Calculated properties

Calculations on SrMg11Ni intermetallic (C2/m) with DFT-r2SCAN yield a plasma frequency ωp of 4.56 eV, a square root of the mean-square Fermi velocity of 5.64 ×10⁵ m/s, a figure of merit ρ0λ of 14.7 ×10⁻¹⁶ Ω m², a minimum plasma frequency of 4.33 eV, a maximum plasma energy ħω_p of 4.83 eV and a ρλ along the most favorable axis of 13.7 ×10⁻¹⁶ Ω m².